With optB88-vdW, we obtain for HfTi5Mo2Ga4 (space group C2/m) ((001)-plane biaxial strain: +2.4%) a DOS near E_F (about ±0.4 eV) of 0.668 states/eV per atom.

With WC, we obtain for MnPdNi2 (space group C2/m) a DOS near E_F (about ±0.4 eV) of 1.117 states/eV per atom, a spin polarisation of the electronic states near the Fermi level of 1.82 % and a maximum local spin moment of 3.450 Bohr magnetons.

Calculations on CoNi2Si3P6 (space group C2) with DFT-LDA yield a DOS near E_F (about ±0.4 eV) of 0.453 states/eV per atom.

With DFT (r2SCAN), we obtain for Ca6PdSb2Au3 (space group Immm) a DOS near E_F (about ±0.4 eV) of 0.285 states/eV per atom, a highest zone-center phonon frequency of the computed cell of 213.2 cm^-1 and an energy relative to the composition-weighted average of Ca2PdAu and Ca2SbAu in their Fm-3m forms of 7.897 meV per atom.

With DFT-LDA, we obtain for In4Sb3N (space group P-43m) a DOS near E_F (about ±0.4 eV) of 0.386 states/eV per atom and an energy relative to the composition-weighted average of InSb and InN in their F-43m forms of 194.7 meV per atom.

With DFT (r2SCAN), we obtain for HfZrNi4B4 (space group Cmmm) a DOS near E_F (about ±0.4 eV) of 0.523 states/eV per atom, a highest zone-center phonon frequency of the computed cell of 691.2 cm^-1 and an energy relative to the composition-weighted average of HfNi2B2 and ZrNi2B2 in their I4/mmm forms of 0.561 meV per atom.

Calculations on Ni4Al (space group I4/m) with DFT (r2SCAN) yield a DOS near E_F (about ±0.4 eV) of 1.280 states/eV per atom.

With DFT (PBEsol), we obtain for A15 Mo3Ge a DOS near E_F (about ±0.4 eV) of 0.478 states/eV per atom, a G_Hill of 130.4 GPa, a Young's modulus (Voigt–Reuss–Hill average) of 334.9 GPa, an elastic modulus C11 of 471.9 GPa, an elastic modulus C12 of 152.6 GPa and an elastic modulus C44 of 113.8 GPa.